DFT results

Q: What does SevenNet-l3i5 (machine-learned potential) give for BaV4O6 in P4/mmm?
A: The K0 is 104 GPa.

Task: estimate the SevenNet-0+D3(BJ) (machine-learned potential) result for C5H4Br2OS2 in C2/c.
Answer: K0 13 GPa

Task: estimate the MACE-MPA-0 (machine-learned potential) result for Gd4BiSbN4 in P4/mmm (on the lattice of Gd4BiSbO4).
Answer: K0 55 GPa

Task: estimate the DFT (PBEsol) result for Rb2CaBr2I2 in I4/mmm (on the lattice of Rb2CaCl2I2).
Answer: K0 24 GPa

Q: What does MACE-MPA-0 (machine-learned potential) give for Ti3Ru5 in Cmmm?
A: The K0 is 246 GPa.

Q: What does MACE-MPA-0 (machine-learned potential) give for VCu6In in P4/mmm (remark: not the ground state)?
A: The K0 is 114 GPa.

Task: estimate the SevenNet-l3i5 (machine-learned potential) result for La4ScSbSe2 in P2/m (remark: doubtful: it relaxed to a cell whose proportions differ from the given one's by over 8%).
Answer: K0 41 GPa

Q: What does PET-MAD-S 1.6 (machine-learned potential) give for WPd in P4/nmm?
A: The K0 is 222 GPa.

Q: What does hybrid DFT (HSE06) give for ScHfNi4Al2 in P-6m2?
A: The K0 is 143 GPa.

Q: What does DFT (PBEsol) give for GdAg2In in P4/mmm (P4/mmm site ordering, fraction of unlike pairs = 67%)?
A: The K0 is 75 GPa.

Task: estimate the DFT-LDA result for IrAu3 in Pm-3m.
Answer: K0 244 GPa

Q: What does PET-MAD-S 1.6 (machine-learned potential) give for CaAgSb in P-6m2?
A: The K0 is 45 GPa.

Task: estimate the DFT (r2SCAN) result for GdC2 in C2/c.
Answer: K0 98 GPa

Q: What does DFT (r2SCAN) give for TaNb3C4 in Pm-3m?
A: The K0 is 319 GPa.

Task: estimate the DFT (PBEsol) result for YCo2Al2 in I4/mmm.
Answer: K0 126 GPa

Q: What does DFT (PBEsol) give for Cr7Ga in I4/mmm (remark: doubtful)?
A: The K0 is 135 GPa.

Q: What does DFT (PBEsol) give for BeAg2GeO4 in I-4?
A: The K0 is 130 GPa.

Task: estimate the MACE-MPA-0+D3(BJ) (machine-learned potential) result for Ca3ScNP2 in Immm.
Answer: K0 77 GPa

Task: estimate the MACE-MPA-0 (machine-learned potential) result for RhCo2Ni2Al5 in P4/mmm.
Answer: K0 184 GPa

Task: estimate the DFT (PBEsol) result for MnGe4Te5 in I4 (remark: not the ground state).
Answer: K0 50 GPa

Task: estimate the DFT (PBEsol) result for Mg2GaVO6 in R3.
Answer: K0 162 GPa

Q: What does DFT (PBEsol) give for PbAl2HfO6 in Amm2?
A: The K0 is 157 GPa.

Task: estimate the DFT (r2SCAN) result for CoRuAgCu in Pmm2.
Answer: K0 167 GPa

Task: estimate the DFT (PBEsol) result for Sc2MnAuC in P4/mmm (remark: not the ground state).
Answer: K0 80 GPa

Task: estimate the PET-OMat-S (machine-learned potential) result for chalcopyrite AgTlTe2 (cell parameters taken from AgInTe2).
Answer: K0 39 GPa

Task: estimate the DFT (r2SCAN) result for RhGe2 in Fm-3m.
Answer: K0 140 GPa

Task: estimate the optB88-vdW result for BaHOBr in P63mc.
Answer: K0 33 GPa

Q: What does PET-OMat-S (machine-learned potential) give for Nb10Mo in C2/m?
A: The K0 is 176 GPa.

Task: estimate the DFT (PBEsol) result for BaLa4Y4 in I4/mmm.
Answer: K0 30 GPa

Q: What does rVV10 give for Ti5Se6Te4 in P-3m1?
A: The K0 is 35 GPa.

Q: What does PET-OMat-S (machine-learned potential) give for MgSc3Ru6Ni2 in R3m?
A: The K0 is 171 GPa.

Q: What does PET-OMat-S (machine-learned potential) give for AuAg in I41/amd (started as I41/amd)?
A: The K0 is 111 GPa.